DFT results

- clean Si(111)-2×2 with adatoms, band of the antisymmetric deformation of GeH3 bonded to Si (2 modes per cell) at the reacting site after the step GeH4(g) → GeH3* + H* (at an adatom and the nearest rest atom (bare Si and bare Si)), lateral cell size 1.5 nm²: rev-vdW-DF2 (remark: not checked against measurements; the product may have lower forms) out-of-plane IR intensity per cell 0.0 km/mol
- hydrogenated a-C containing 36 atom % H (C₉₆H₅₄ supercell), reaction C-C + HBr → C-Br + H-C of one molecule with one C-C bond, at one 1.58 Å bond picked for a low transition state, with the attacked C bonded to 1 H and 2 C, and the leaving C to 4 C at angles of 91°, 113° and 133° to the bond, in the product: r²SCAN+rVV10 (remark: the glass is a bond-switching model; the search may have missed a lower form) separation between the attacked C and the departing C 2.64 Å, separation between the C under attack and the incoming molecule's Br 1.93 Å, d(Br_molecule–H_transferred) 2.74 Å, d(C_leaving–H_transferred) 1.09 Å
- a-SiO_x with x = 1.75 (simulation cell: Si₄₀O₇₀), reaction Si-Si + NH3 → Si-NH2 + H-Si of one molecule with one Si-Si bond, min. found across such bonds: rev-vdW-DF2 on r²SCAN+rVV10 geometries (remark: the same calculation in r2SCAN+rVV10 missed its lab check on reaction energies; the glass is a bond-switching model) energy change on reaction, starting from the free gas and the gas-free glass (negative when favoured) -0.69 eV
- N at the coincidence interface of Ru(0001) with β-Si3N4(0001), one solute atom per 1.58 nm², matched at 25:3 surface cells, rotated by 30°, Si3N4 strained by 2.6% and 2.6%: r2SCAN (remark: not checked against measurements; an idealized interface, with no sites tried inside the Si3N4; the fracture surfaces are metastable; includes a transfer of charge that parted faces wouldn't have) free-surface segregation energy from an interstitial site in bulk Ru (negative if bound), solute on the Si₃N₄ fracture surface -0.71 eV